Computed values

a-InGaZnO4 with OH coverage of 6.9 nm⁻², Sn atom (in C8H25N4Sn; bonded to 4 N, and to O of the surface) of reacted Sn(NMe2)4 (turned into C8H25N4Sn (with H from the slab, on Ga and O)), adsorbed at an areal density of 0.86/nm² / r2SCAN on r2SCAN+rVV10 geometries (remark: one small patch, and a learned potential made the glass; the surface is metastable, as it has a lower form; other products may be lower) / ground-state Bader charge of Sn 2.21 e / net Bader charge of the core-ionized tin atom, core-hole charge included 2.40 e / ΔN_Bader of the adsorbate (core-hole state minus ground state, overestimates charge transfer) 0.20
MoOCl4 adsorbed on Si0.5Ge0.5(100)-(2×1), with one H on each dimer atom, coverage 0.82 per nm², intact / rev-vdW-DF2//r2SCAN+rVV10 (remark: not checked against measurements; the gap nearly closes, so it's sensitive to the cell and method; one random arrangement of the alloy) / E_ad (negative values indicate attraction to the surface) -0.85 eV
Si(100)-(2×1), with one H on each dimer atom, reaction SiH4 → SiH3* + H* (opening one of the surface's Si-Si bonds), 1.18 nm² cell / rev-vdW-DF2//r2SCAN+rVV10 (remark: not checked against measurements) / adsorbed-product state energy with respect to the isolated reactants -0.21 eV
diffusive transport of Ti in a bulk bcc Mo matrix / r2SCAN meta-GGA (remark: this method missed its lab check) / relative energy of substitutional Ti, referenced to the most stable Ti state there 0.00 eV / energy of the Ti–vacancy complex on Mo sites above the most stable Ti configuration there 3.07 eV
amorphous SiO2 with a surface OH concentration of 4.1 × 10¹⁴ cm⁻², etch step (*O)3SiF + CH2F2(g) → (*O)2SiF2 + *OCH2F (CH2F2 breaking the Si-O back bond), site: Si, initial bonds: F 1.58 Å, O 1.60 Å, O 1.61 Å, O 1.63 Å, bond broken: 1.63 Å, cell area: 1.45 nm² / r2SCAN+rVV10 (remark: one patch of a glass that a learned potential made; one site of one small amorphous model; the reference surface relaxed to a lower form; the surface is metastable, as it has a lower form) / outward dipole moment of the cell with the products adsorbed, relative to the unreacted surface -0.21 e Å
MgO [Fm-3m], interstitial P, with the pure elements as reservoirs / HSE06 hybrid DFT (remark: a lower state may be missing; not checked against measurements) / ΔH_f (E_F = E_VBM + E_g/2) 8.76 eV / defect charge state q (E_F at midgap) 3 e / formation energy in the +3 charge state with the Fermi level at the valence band maximum -1.05 eV
α-Al2O3 [R-3c], Cl on O's site next to a vacancy of O, charge 0, spin 1/2, about C1 symmetry, nucleus: Al with 5 O at 1.86 to 2.05 Å, 2.43 Å from the atom with the most spin / r2SCAN on HSE06 geometries (remark: the isotropic part lacks core polarization) / ²⁷Al Fermi contact coupling A_iso 532 MHz / axial part b of the aluminum-27 hyperfine interaction (A∥ = A_iso + 2b) 22.9 MHz
hydrogen-passivated silicon (001) 2×1 surface with one C neighbour in the top layer, at the nearest equivalent site not bonded to the reaction site, reaction H* + H* → H2(g) (recombinative desorption) at neighbouring atoms of two dimers in one row (Si-H and Si-H), 2.36 nm² surface cell / r2SCAN+rVV10 / ZPE correction to the barrier -0.10 eV / zero-point correction to ΔE_rxn, to the separated products -0.16 eV
wurtzite GaN with 25% Sc on the cation sublattice, (0001)-oriented film at -2% biaxial strain, single Ga36Sc12N48 special quasirandom structure / r2SCAN+rVV10 (remark: not checked against measurements) / a-axis lattice parameter 3.202 Å / c 5.283 Å
dissociation step *CH2C(CH2)N → *CH2CN + *CH2 on the (111) facet of NiSi terminated by both Ni and Si / rev-vdW-DF2 (remark: not checked against measurements; the surface itself rearranges) / energy of reaction with all species adsorbed separately 0.29 eV
a single Ru adatom on bare β-Mo2N(001) / RPBE (remark: the same calculation in r2SCAN+rVV10 missed its lab check on barriers) / minimum activation energy for surface diffusion by hopping 0.831 eV
amorphous indium gallium zinc oxide with an atomic ratio of In:Ga:Zn = 3:1:2, In atom (with a share of the trapped electrons; neighbours O at 2.15, 2.22 and 2.49 Å; nearest metal Zn at 2.96 Å; 3.93 Å from the defect) at interstitial H (charge -1; as a hydroxyl; nearest metals Zn at 2.4 Å, Zn at 2.4 Å, Zn at 2.6 Å, In at 2.6 Å and In at 2.7 Å) / HSE06 on r2SCAN geometries (remark: such values missed their lab check, which had only other elements; a learned potential made the glass; it may ionize in a larger cell; metals trap two of the electrons, and in HSE06 such forms are almost never as stable as charge +1) / ¹¹⁵In NMR quadrupolar coupling parameter C_Q -395 MHz / η_Q 0.61
a-HfO2 with OH coverage of 6.7 nm⁻², surface Hf atom (bonded to 6 O, and to O of the adsorbate; 3.0 Å below the adsorbate-free surface's top heavy atom) beside intact adsorbed MeOH, adsorbed at an areal density of 0.84/nm² / r2SCAN on r2SCAN+rVV10 geometries (remark: one small patch, and a learned potential made the glass) / ground-state Bader charge of Hf 2.67 e / net Bader charge of the core-ionized hafnium atom, core-hole charge included 2.82 e
MoP [P-6m2], free-standing 0.84 nm thick (10-10) film, 6 atomic layers, unlike faces with the top one P-terminated, with 9.7 N atoms/nm² adsorbed in an ordered layer on the top face, 300 K, current along [0001] / r2SCAN meta-GGA (remark: not checked against measurements; the adsorbed layer is unstable against desorbing as molecules) / ballistic conductance per unit width at E − E_F = -0.2 eV 6.20 G₀/nm / ballistic conductance per unit width at E − E_F = -0.1 eV 6.09 G₀/nm / ballistic conductance per unit width at E − E_F = +0.1 eV 7.13 G₀/nm / ballistic conductance per unit width at E − E_F = +0.2 eV 7.79 G₀/nm
gas-phase dissociative electron attachment e⁻ + SnMe(NH2)3 → SnMe(NH2)2 + NH2⁻ / B2GP-PLYP-D3(BJ)//ωB97X-D3(BJ) (remark: not checked against measurements) / thermochemical threshold E_th(0 K) 2.48 eV
As-doped stepped Ir(211) (one dopant atom on the Ir site 2.2 Å below the surface) / rev-vdW-DF2 (remark: this method missed its lab check on pure metals) / reaction energy of As-for-Ir substitution by AsH3 gas, with 3/2 H2(g) and solid Ir as by-products 0.26 eV / energy of segregation from the corresponding site 4.6 Å deep to this site (negative if favorable) -0.49 eV